GGA-PBEsol run on α-AlF3, neutral vacancy on the F sublattice (VF), 32 atoms per supercell finished: mean radial shift ⟨Δr⟩ of the defect's first neighbours (negative if inward) = -0.030 Å, largest host-atom relaxation distance = 0.079 Å
GGA-PBEsol run on Ti5CN4 in C2/m, #12, neutral vacancy on the Ti sublattice (VTi) (next to 6 N), 30 atoms per supercell finished: mean radial shift ⟨Δr⟩ of the defect's first neighbours (negative if inward) = 0.078 Å, largest host-atom relaxation distance = 0.113 Å
GGA-PBEsol run on Be4NiSi in F-43m, #216, neutral Ni antisite on the Be site (NiBe), 24 atoms per supercell finished: mean radial shift ⟨Δr⟩ of the defect's first neighbours (negative if inward) = 0.036 Å, largest host-atom relaxation distance = 0.111 Å
PBE+D3(BJ) run on In3GaSe2S2 in P3m1, neutral S vacancy (site 1 of 2), 32-atom cell finished: mean radial shift ⟨Δr⟩ of the defect's first neighbours (negative if inward) = -0.233 Å, largest host-atom relaxation distance = 0.234 Å
GGA-PBEsol run on ordered GaP0.5As0.5 in P2, #3, neutral As antisite on the P site (AsP) (site 2 of 2), 32 atoms per supercell finished: mean radial shift ⟨Δr⟩ of the defect's first neighbours (negative if inward) = 0.068 Å, largest host-atom relaxation distance = 0.068 Å
GGA-PBEsol run on MgZn2O3 in P3m1, #156, neutral Zn antisite on the Mg site (ZnMg) (site 1 of 2), 36 atoms per supercell finished: mean radial shift ⟨Δr⟩ of the defect's first neighbours (negative if inward) = 0.009 Å, largest host-atom relaxation distance = 0.021 Å
GGA-PBEsol run on Th2SbN2 in I4/mmm, neutral Sb vacancy, under -2% of biaxial strain in the (001) plane, 25-atom cell finished: mean radial shift ⟨Δr⟩ of the defect's first neighbours (negative if inward) = -0.025 Å, largest host-atom relaxation distance = 0.109 Å
GGA-PBE run on ordered CrSe0.5Te0.5 in P-3m1, #164, neutral vacancy on the Te sublattice (VTe), 32 atoms per supercell finished: mean radial shift ⟨Δr⟩ of the defect's first neighbours (negative if inward) = 0.062 Å, largest host-atom relaxation distance = 0.160 Å
GGA-PBE run on LiB4Ge in Pmmm, #47, neutral Li antisite on the Ge site (LiGe), 24 atoms per supercell finished: mean radial shift ⟨Δr⟩ of the defect's first neighbours (negative if inward) = -0.018 Å, largest host-atom relaxation distance = 0.093 Å
GGA-PBEsol run on cubic Laves phase CaNi2, neutral vacancy on the Ni sublattice (VNi), 24 atoms per supercell finished: mean radial shift ⟨Δr⟩ of the defect's first neighbours (negative if inward) = 0.084 Å, largest host-atom relaxation distance = 0.114 Å
GGA-PBEsol run on TlBiSeTe in R3m, neutral Te-on-Tl antisite, 28-atom cell finished: mean radial shift ⟨Δr⟩ of the defect's first neighbours (negative if inward) = -0.101 Å, largest host-atom relaxation distance = 0.513 Å
GGA-PBE run on Ca6PBiCl6 in P4/mmm, #123, neutral vacancy on the Cl sublattice (VCl) (site 2 of 3), 28 atoms per supercell finished: mean radial shift ⟨Δr⟩ of the defect's first neighbours (negative if inward) = 0.049 Å, largest host-atom relaxation distance = 0.049 Å
GGA-PBE run on ordered Hf0.8Zr0.2N in R-3m, #166, neutral vacancy on the Hf sublattice (VHf) (site 1 of 2), 30 atoms per supercell finished: mean radial shift ⟨Δr⟩ of the defect's first neighbours (negative if inward) = 0.084 Å, largest host-atom relaxation distance = 0.092 Å
PBE+D3(BJ) run on Ga4Te2SeS in P3m1, #156, neutral vacancy on the Te sublattice (VTe) (site 1 of 2), 32 atoms per supercell finished: mean radial shift ⟨Δr⟩ of the defect's first neighbours (negative if inward) = -0.290 Å, largest host-atom relaxation distance = 0.307 Å
r²SCAN run on cubic SrTiO3 in Pm-3m, neutral Sr vacancy, 40-atom cell finished: mean radial shift ⟨Δr⟩ of the defect's first neighbours (negative if inward) = 0.079 Å, largest host-atom relaxation distance = 0.079 Å
GGA-PBEsol run on K3ClI2 in C2/m, #12, neutral vacancy on the Cl sublattice (VCl), biaxial ε∥ = +2.4%, (11-20) plane in the ordered lattice's basis, cell size 24 atoms finished: mean radial shift ⟨Δr⟩ of the defect's first neighbours (negative if inward) = 0.086 Å, largest host-atom relaxation distance = 0.126 Å
PBE+D3(BJ) run on Ti2Pt3Se10 in P-3m1, #164, neutral vacancy on the Se sublattice (VSe) (site 1 of 5), 45 atoms per supercell finished: mean radial shift ⟨Δr⟩ of the defect's first neighbours (negative if inward) = 0.366 Å, largest host-atom relaxation distance = 0.389 Å
GGA-PBEsol run on zinc-blende CdTe, neutral Te antisite on the Cd site (TeCd), 32 atoms per supercell finished: mean radial shift ⟨Δr⟩ of the defect's first neighbours (negative if inward) = 0.170 Å, largest host-atom relaxation distance = 0.289 Å
GGA-PBEsol run on K4SnTe4 in P-43m, neutral Te vacancy, 36-atom cell finished: mean radial shift ⟨Δr⟩ of the defect's first neighbours (negative if inward) = -0.201 Å, largest host-atom relaxation distance = 0.287 Å
r²SCAN run on Ru2Al3 in I4/mmm, #139, neutral vacancy on the Al sublattice (VAl) (next to 9 Al and 5 Ru), 45 atoms per supercell finished: mean radial shift ⟨Δr⟩ of the defect's first neighbours (negative if inward) = -0.039 Å, largest host-atom relaxation distance = 0.240 Å
r²SCAN run on ordered Ga0.625Al0.375N in P3m1, #156, neutral vacancy on the Ga sublattice (VGa) (site 5 of 5), 48 atoms per supercell finished: mean radial shift ⟨Δr⟩ of the defect's first neighbours (negative if inward) = 0.194 Å, largest host-atom relaxation distance = 0.199 Å
GGA-PBE run on ordered NbAs0.5P0.5 in Cm, #8, neutral As antisite on the P site (AsP) (site 1 of 3), 36 atoms per supercell finished: mean radial shift ⟨Δr⟩ of the defect's first neighbours (negative if inward) = 0.048 Å, largest host-atom relaxation distance = 0.052 Å
GGA-PBE run on Ga4AlAs2Sb3 in R3m, neutral As vacancy (next to 1 Al and 3 Ga), 30-atom cell finished: mean radial shift ⟨Δr⟩ of the defect's first neighbours (negative if inward) = -0.230 Å, largest host-atom relaxation distance = 0.846 Å
GGA-PBE run on B19′ NiTi, neutral vacancy on the Ti sublattice (VTi), 24-atom simulation cell, -1.5% equibiaxial strain parallel to (010) finished: mean radial shift ⟨Δr⟩ of the defect's first neighbours (negative if inward) = -0.037 Å, largest host-atom relaxation distance = 0.210 Å
GGA-PBE run on ordered Ge0.75Si0.25O2 in Immm, #71, neutral Si antisite on the Ge site (SiGe) (site 2 of 2), 36 atoms per supercell finished: mean radial shift ⟨Δr⟩ of the defect's first neighbours (negative if inward) = -0.074 Å, largest host-atom relaxation distance = 0.092 Å
GGA-PBEsol run on ordered Mg0.5Zn0.5O in P3m1, #156, neutral vacancy on the Mg sublattice (VMg), 36 atoms per supercell finished: mean radial shift ⟨Δr⟩ of the defect's first neighbours (negative if inward) = 0.225 Å, largest host-atom relaxation distance = 0.331 Å
r²SCAN run on Sn2GeSiO8 in C2, #5, neutral vacancy on the O sublattice (VO) (site 1 of 4), 24 atoms per supercell finished: mean radial shift ⟨Δr⟩ of the defect's first neighbours (negative if inward) = -0.059 Å, largest host-atom relaxation distance = 0.444 Å
r2SCAN+D3(BJ) run on AlSe in C2/m, #12, neutral vacancy on the Al sublattice (VAl), 36 atoms per supercell finished: mean radial shift ⟨Δr⟩ of the defect's first neighbours (negative if inward) = -0.425 Å, largest host-atom relaxation distance = 1.008 Å
GGA-PBEsol run on antiperovskite Sr3PbO, neutral vacancy on the O sublattice (VO), 40 atoms per supercell finished: mean radial shift ⟨Δr⟩ of the defect's first neighbours (negative if inward) = 0.082 Å, largest host-atom relaxation distance = 0.082 Å
r²SCAN run on rock-salt HfN in Fm-3m, neutral N vacancy, 32-atom cell finished: mean radial shift ⟨Δr⟩ of the defect's first neighbours (negative if inward) = -0.040 Å, largest host-atom relaxation distance = 0.043 Å
GGA-PBE run on GaAl5As6 in P3m1, #156, neutral vacancy on the Ga sublattice (VGa), 48 atoms per supercell finished: mean radial shift ⟨Δr⟩ of the defect's first neighbours (negative if inward) = -0.138 Å, largest host-atom relaxation distance = 0.150 Å
GGA-PBEsol run on Tl3SbS3 in R3m, #160, neutral Sb antisite on the S site (SbS), 28 atoms per supercell finished: mean radial shift ⟨Δr⟩ of the defect's first neighbours (negative if inward) = 0.112 Å, largest host-atom relaxation distance = 0.514 Å